First-principles data

| compound | case | functional | remark | ¹⁷O quadrupole coupling C_Q (eQV_zz/h) [MHz] |
|---|---|---|---|---|
| amorphous InGaZnO4 | O atom (bonded to 1 In, 1 Ga and 2 Zn; 3.36 Å from the defect) at an O vacancy (charge +2; the missing O was bonded to 1 In, 1 Ga and 1 Zn; nearest metals Ga at 2.1 Å, Zn at 2.1 Å, In at 2.5 Å, Ga at 3.0 Å and Zn at 3.4 Å) | HSE06 on r2SCAN geometries | such values missed their lab check; a learned potential made the glass | -2.79 |